Calculated properties

Al [Fm-3m], cleavage through a sheet of Y on Al sites in the (111) plane, 3.63 Y per nm² or 1 per 4 primitive cells of the plane, neutral cell, cut between atomic planes 2.30 Å apart; RPBE on rescaled r2SCAN geometries (remark: not checked against measurements); rigid ΔW_sep per Y atom (doped minus pure crystal) -0.03 eV; σ_max of the rigid traction–separation curve (estimated at the r²SCAN peak position) 10.6 GPa; relative change in cohesive strength vs. the pure crystal (estimated at the r2SCAN peak-stress separation) -1.6 %
hexagonal AlN [P63mc], cleavage fracture on a (10-10) plane decorated with Y_Al substitutional defects, wurtzite, 1.62 Y atoms/nm² (1 per 4 primitive surface cells), charge-neutral supercell, cleaved across an interlayer spacing of 1.79 Å, both faces terminated by Al and N; r2SCAN+rVV10 on r2SCAN geometries (remark: not checked against measurements); rigid ΔW_sep per Y atom (doped minus pure crystal) -1.38 eV; σ_max of the rigid traction–separation curve (estimated at the r²SCAN peak position) 42.4 GPa; relative change in cohesive strength vs. the pure crystal (estimated at the r2SCAN peak-stress separation) -6.5 %